Simulation summary

1. BaTl₂S₂ (R3̄m): r2SCAN+rVV10 ΔE(VB1–VB2) 1.23 eV
2. Sn₂InAu₄Sb (I4/mmm): DFT (r2SCAN) (remark: metallic, and in good metals electrons carry most of the heat) bulk-to-shear modulus ratio 6.29, longitudinal elastic wave velocity (vl) 2.98 km/s, shear wave velocity 1.08 km/s, mean sound velocity vm 1.22 km/s, Debye temperature θD 128 K, minimal lattice thermal conductivity (k_min) 0.35 W/m·K
3. NaPuO₅P (C2/c): r2SCAN+U per-atom electron population of the occupied O(2p) states 4.9, centroid of the occupied O 2p PDOS (E_VBM = 0) -3.54 eV
4. GaEuLiF₆ (P3̄1c): DFT (r2SCAN) site-projected magnetic moment of Eu 6.78 μB
5. Cu2VO5 (Pnnm): DFT (r2SCAN) largest magnetic moment from the spin density integrated over an atomic sphere 0.50 μB, energy by which the best altermagnetic configuration is favored over the best non-altermagnetic one -43 meV per magnetic atom
6. ordered Mg₀.₂Cd₀.₈Se (I4̄): r2SCAN+rVV10 ΔE(VB1–VB2) 0.00 eV
7. AuPbLiS₂ (P2/c): r2SCAN shifted to the HSE06 gap refractive index n for 589 nm light polarised at 26° to the c axis 2.99, refractive index at 589 nm in a direction 13° from the a axis 3.18, refractive index at 589 nm for light polarized along b 3.25
8. NbAlO₄ (P2/c): r2SCAN + SOC SOC-induced valence-band spin splitting 0.00 meV, VB spin-splitting coefficient α 0.00 eV Å, conduction band spin-splitting energy 0.00 meV, spin-splitting coefficient αCB 0.00 eV Å